monoclinic Zn4Li4AsP3 (Cm); r²SCAN+D3(BJ)-ATM; hole eff. mass (directional harmonic avg.): 0.249 mₑ; mixing energy relative to LiZnAs and LiZnP in the P63mc structure: 3.095 meV atom⁻¹
monoclinic MoW3N4 (Pm); PBEsol+DMFT; long-time d-shell moment in the paramagnet (maximum over sites): 0.126 μ_B; maximum short-time (τ = 0) d-shell moment: 1.755 μ_B; quasiparticle mass enhancement 1/Z: 1.038
tetragonal Zn2MgO3 (I-4m2), (110) plane strained biaxially by -2.25%; PBEsol; lowest Γ-point phonon frequency excluding acoustic modes (imaginary reported as negative): 116.6 cm-1; Tr(κL)/3 at room temperature: 30.65 W/m·K; κph(300 K) perpendicular to the c axis: 34.20 W/m·K; Tr(κL)/3 at room temperature with zero isotopic mass variance: 33.07 W/m·K
cubic RhAsSe (P2_13); HSE06; calculated bandgap energy: 1.52 eV
tetragonal AlPdPt2 (P4/mbm); LDA; calculated bandgap energy: 0.00 eV
Y2ScInN4 (P4mm), -2% biaxial strain in the (001) plane; r2SCAN; cell volume per atom: 13.2 Å^3/atom
orthorhombic Ir2VTaO8 (Immm); PBEsol; B0: 270 GPa
tetragonal Ni2B (I4/mcm), uniaxially strained by +1.2% along [001]; PBEsol; N(E) within ~0.2 eV of EF: 0.595 states/eV per atom; strain energy: 1.083 meV atom⁻¹; uniaxial stress (+ tensile, − compressive): 3.476 GPa